DFT results

[r2SCAN] amorphous InGaZnO₄ with a low mass density of 5.53 g cm⁻³, Ga atom (bonded to 4 O at 1.81 to 1.91 Å), defect-free, quenched sample 6 (remark: such values missed their lab check; a learned potential made the glass): ⁷¹Ga C_Q = 14.5 MHz, asymmetry parameter η of the electric field gradient tensor = 0.31